* (-111) Ga<sub>3</sub>W(NO<sub>2</sub>)<sub>4</sub>(NO<sub>3</sub>)<sub>16</sub> surface [P1]: r²SCAN+rVV10 (remark: perhaps lowered by a distortion) surface energy 0.17 J/m²
* ordered Mg<sub>0.5</sub>Cd<sub>0.5</sub>O [R-3m]: derived from a search for surface states (r²SCAN) share of the crystal's semilocal gap that the face keeps 95 %
* Sr<sub>2</sub>HfS<sub>4</sub> [Pbca]: HSE06 net moment 0.00 μB per atom
* Hf3TaAl2C2 [P3m1]: RPA on RPBE's orbitals, for r²SCAN+rVV10's lowest face surface energy by the RPA 2.12 J/m²
* AgCuIn2Sn2S8 [Imm2], (110) surface: r²SCAN+rVV10 surface energy 0.54 J/m²
* (010) Ti<sub>3</sub>CuO surface [Cmcm]: r²SCAN surface energy 2.03 J/m²
* (001) ScCoGa<sub>5</sub> surface [P4/mmm], spin-restricted: r²SCAN surface energy 1.25 J/m²
* TaRu<sub>4</sub>Ga<sub>3</sub> [I4/mmm]: r²SCAN density 11.79 g/cm³, energy above competing phases -9 meV/atom, cohesive energy 5.72 eV/atom, states at Fermi level 0.46 per eV per atom